Formula  Space group  System  Functional  Remark  Electron effective mass [mₑ]
wolframite-type ScTaO<sub>4</sub>  -  uniaxially strained by +3% along [001], zero transverse strain  PBE  doubtful  1.70
Hf<sub>2</sub>Si<sub>3</sub>C<sub>5</sub>  P3m1  -  SCAN  -  0.71
MgZn<sub>2</sub>O<sub>3</sub>  P3m1  (10-10) biaxial strain, ε<sub>∥</sub> = +1.5%, ε<sub>⊥</sub> = 0  LDA  -  0.23
Ba<sub>2</sub>ZrGeO<sub>6</sub>  Amm2  -  PBEsol  -  0.35
Pb<sub>2</sub>HfSnO<sub>6</sub>  P4/mmm  -  PBE  -  0.32
NiSnNb<sub>2</sub>O<sub>8</sub>  C2/m  -  PBE+U  -  1.72
ordered CsPbCl<sub>1.5</sub>Br<sub>1.5</sub>  Pmmm  -  LDA  -  0.19
ordered W<sub>0.25</sub>Mo<sub>0.75</sub>S<sub>1.5</sub>Se<sub>0.5</sub>  Cm  at 4 gigapascals  r2SCAN+rVV10  doubtful  0.52
Ag<sub>2</sub>MgGeS<sub>4</sub>  Ama2  -  mBJ  -  0.32
Pb<sub>3</sub>HfZr<sub>2</sub>O<sub>9</sub>  Cmmm  -  PBE  doubtful  0.29
ScInN2  C2/m  +4.5% biaxial strain in the (001) plane, other dimensions held  r²SCAN  -  0.14
SnSi5C6  P3m1  -2.4% biaxial strain in the (0001) plane  PBE+D3  -  0.52